DFT results

Ru(0001), with a full layer of H in fcc hollows, N atom (bonded to C and N, and to Ru of the surface) of intact adsorbed 1,2,4-triazole, coverage 0.99 per nm² by r2SCAN ΔSCF on r2SCAN+rVV10 geometries (remark: its lab check passed, but had no case like this) → N 1s binding energy (referenced to the Fermi level, calibrated to one measured line) 399.92 eV
non-crystalline SiO2 carrying 4.1 OH per nm² of surface, N atom (bonded to 2 C and Al; accepting an H bond from O) of intact adsorbed Al(NMe2)3, coverage 0.69 × 10¹⁴ cm⁻² by HSE06 ΔSCF on r2SCAN+rVV10 geometries (remark: its lab check passed, but had no case like this; one small patch, and a learned potential made the glass; the surface is metastable, as it has a lower form; at best metastable, as a reacted form is lower) → nitrogen 1s ionisation energy referred to the adsorbate-free surface's vacuum level after calibration against a single measured line 404.04 eV
hydroxyl-covered monoclinic HfO2(-111) with OH densities of 2.3 nm⁻² (terminal) and 2.3 nm⁻² (bridging), N atom (in C6H18HfN3O3; bonded to 2 C and Hf) of the adsorbed product of the step O-Hf(NMe2)3* + O3 → O-Hf(NMe2)2(NMeCH2-OOOH)* (earlier: Hf(NMe2)4 binds at O-H and loses NMe2 as HNMe2), coverage 0.76 × 10¹⁴ cm⁻² by PBEsol ΔSCF on r2SCAN+rVV10 geometries (remark: its lab check passed, but had no case like this; the product may have lower forms) → nitrogen 1s ionisation energy referred to the adsorbate-free surface's vacuum level after calibration against a single measured line 402.55 eV
bare Si(100), with buckled dimers (p(2×2)), N atom (bonded to N and C, and to Si of the surface) of intact adsorbed benzotriazole, coverage 0.85 per nm² by r2SCAN ΔSCF on r2SCAN+rVV10 geometries (remark: its lab check passed, but had no case like this; less sure, as electrons probably drifted into a level that the hole pulls down) → nitrogen 1s ionisation energy referred to the adsorbate-free surface's vacuum level after calibration against a single measured line 406.05 eV
(0001) face of beta-Si3N4 bearing 6.0 NH2 and 6.0 NH species per square nanometre, surface N atom (bonded to 2 Si, and to Al of the adsorbate; 1.5 Å below the adsorbate-free surface's top heavy atom) beside the adsorbed product of the step N-H* + AlCl3 → N-AlCl2* + HCl, coverage 0.67 × 10¹⁴ cm⁻² by HSE06 ΔSCF on r2SCAN+rVV10 geometries (remark: its lab check passed, but had no case like this; the product may have lower forms) → nitrogen 1s ionisation energy referred to the adsorbate-free surface's vacuum level after calibration against a single measured line 400.09 eV, N 1s chemical shift referenced to the substrate's own N 1s line -0.35 eV
pristine AlN(10-10), surface N atom (bonded to H and 3 Al; level with the adsorbate-free surface's top heavy atom) beside reacted MeOH (split into CH3O (on Al) and H (on N)), coverage 1.08 × 10¹⁴ cm⁻² by HSE06 ΔSCF on r2SCAN+rVV10 geometries (remark: its lab check passed, but had no case like this; other products may be lower) → nitrogen 1s ionisation energy referred to the adsorbate-free surface's vacuum level after calibration against a single measured line 402.17 eV, N 1s chemical shift referenced to the substrate's own N 1s line 1.05 eV
gaseous tert-butylamine (tBuNH2), N atom (bonded to 2 H and C), in the isolated-molecule limit by PBEsol ΔSCF on r2SCAN+rVV10 geometries → N 1s ionization potential (IP, relative to vacuum, aligned to one experimental line) 404.58 eV, ΔEB(N 1s) relative to N bound to 3 H in NH3(g) -0.94 eV
bare Cu(111) surface, N atom (in FN; bonded to F, and to 3 Cu of the surface) of reacted NF3 (split into FN (on Cu) and 2 × F (on Cu)), coverage 1.14 × 10¹⁴ cm⁻² by PBEsol ΔSCF on r2SCAN+rVV10 geometries (remark: its lab check passed, but had no case like this; other products may be lower) → N 1s binding energy (referenced to the Fermi level, calibrated to one measured line) 398.25 eV